Calculated properties

1. Y₆Pt₁₃Ga₄ [Im3̄m, cubic], Zn at the Pt position (next to 6 Y), 1 in every 26 substituted: HSE06 density of electronic states g(E) within roughly 0.4 eV on either side of the Fermi level 0.318 states/eV per atom
2. LaNi₆Si₄ [P6̄m2, hexagonal], neutral vacant Si site (9-fold site), supercell size: 33 atoms: r²SCAN+rVV10 density of electronic states g(E) within roughly 0.4 eV on either side of the Fermi level 0.542 states/eV per atom
3. Ca2PtAl3 [P63/mmc]: LDA density of electronic states g(E) within roughly 0.4 eV on either side of the Fermi level 0.378 states/eV per atom
4. Rh₃Si [I4/mcm, tetragonal], Al at the Si position, 1 in every 8 substituted: r²SCAN density of electronic states g(E) within roughly 0.4 eV on either side of the Fermi level 0.825 states/eV per atom
5. Ti4CrN5 [R-3m]: PBEsol density of electronic states g(E) within roughly 0.4 eV on either side of the Fermi level 0.443 states/eV per atom, electron spin polarization in an energy window around E_F 3.37 %, G_VRH 192.9 GPa, VRH Young's modulus 475.6 GPa, elastic stiffness constant C11 557.9 GPa, elastic stiffness constant C12 164.8 GPa
6. TaRhCu3Ni [R3m]: r²SCAN density of electronic states g(E) within roughly 0.4 eV on either side of the Fermi level 0.580 states/eV per atom, G_VRH 96.09 GPa, VRH Young's modulus 252.5 GPa, ΔE_mix vs. F4̄3m TaRhNi₄ and F4̄3m TaRhCu₄ 13.89 meV/atom, polycrystalline Poisson's ratio ν (Hill average) 0.314, longitudinal sound speed in the polycrystalline material 5.456 km s⁻¹
7. TiMoCo6 [P4/mmm], neutral Mo-on-Ti antisite, 32-atom cell: PBEsol density of electronic states g(E) within roughly 0.4 eV on either side of the Fermi level 0.978 states/eV per atom
8. Rh₃S₈ [R3̄, rhombohedral]: HSE06 density of electronic states g(E) within roughly 0.4 eV on either side of the Fermi level 0.258 states/eV per atom
9. NbW₂Mo₈ [C2/m, monoclinic]: PBEsol density of electronic states g(E) within roughly 0.4 eV on either side of the Fermi level 0.562 states/eV per atom
10. La₈P₃NS₃ [R3̄m, rhombohedral], Te at the P position, 1 in every 6 substituted: r²SCAN+SOC density of electronic states g(E) within roughly 0.4 eV on either side of the Fermi level 0.608 states/eV per atom
11. Ga3Bi [P4mm], Sb substituting for Bi, 1 in 8: HISS density of electronic states g(E) within roughly 0.4 eV on either side of the Fermi level 0.393 states/eV per atom
12. Mn₂Fe₂Co₃Ni₉ [Pmm2, orthorhombic], Au at the Ni position (site 7 of 9), Au doping level: 11.1%: LDA density of electronic states g(E) within roughly 0.4 eV on either side of the Fermi level 1.174 states/eV per atom, electron spin polarization in an energy window around E_F -19.01 %, total magnetization of the cell 20.53 μ_B, maximum site-projected spin moment 3.088 μ_B
13. BaInP [P4/nmm, tetragonal], neutral antisite In on the Ba sublattice, supercell size: 24 atoms: r²SCAN (remark: doubtful: the average over energy may be far from the value at the Fermi level itself, and can even change the other way) density of electronic states g(E) within roughly 0.4 eV on either side of the Fermi level 0.263 states/eV per atom
14. B2 CoFe [Pm-3m], In substituting for Co, 1 in 16: PBEsol density of electronic states g(E) within roughly 0.4 eV on either side of the Fermi level 0.917 states/eV per atom, electron spin polarization in an energy window around E_F -64.02 %, total magnetization of the cell 68.76 μ_B, maximum site-projected spin moment 2.710 μ_B
15. Ru₃Rh₂CoAl₆ [Immm, orthorhombic]: LDA density of electronic states g(E) within roughly 0.4 eV on either side of the Fermi level 0.513 states/eV per atom
16. HfTi₅Te₁₈ [P1, triclinic]: r²SCAN+D3(BJ) density of electronic states g(E) within roughly 0.4 eV on either side of the Fermi level 0.328 states/eV per atom, ΔE_mix vs. P21/m HfTe₃ and P21/m TiTe₃ 2.979 meV/atom
17. LaCr₂Si₂C [P4/mmm, tetragonal]: TASK density of electronic states g(E) within roughly 0.4 eV on either side of the Fermi level 0.629 states/eV per atom
18. Zr₂Ni₁₂Si₇ [P3̄, trigonal]: HSE06 density of electronic states g(E) within roughly 0.4 eV on either side of the Fermi level 0.349 states/eV per atom
19. Hf3Zr3Co4Si6 [Amm2], Au substituting for Co (site 2 of 2), 1 in 12: PBEsol density of electronic states g(E) within roughly 0.4 eV on either side of the Fermi level 0.722 states/eV per atom
20. WO2 [Pbcn]: PBEsol density of electronic states g(E) within roughly 0.4 eV on either side of the Fermi level 0.317 states/eV per atom
21. TiPdSi [P6̄2m, hexagonal], Zr at the Ti position, 1 in every 9 substituted: PBEsol density of electronic states g(E) within roughly 0.4 eV on either side of the Fermi level 0.617 states/eV per atom
22. PtNi₅Se₈ [I4̄m2, tetragonal], neutral vacant Ni site (4-fold site), supercell size: 28 atoms: SG4 density of electronic states g(E) within roughly 0.4 eV on either side of the Fermi level 0.577 states/eV per atom
23. Ni₅Si₂ [Cccm, orthorhombic], neutral vacant Si site, supercell size: 28 atoms: r²SCAN+rVV10 density of electronic states g(E) within roughly 0.4 eV on either side of the Fermi level 0.713 states/eV per atom
24. V₃C₂ [R3̄c, rhombohedral]: HISS density of electronic states g(E) within roughly 0.4 eV on either side of the Fermi level 0.378 states/eV per atom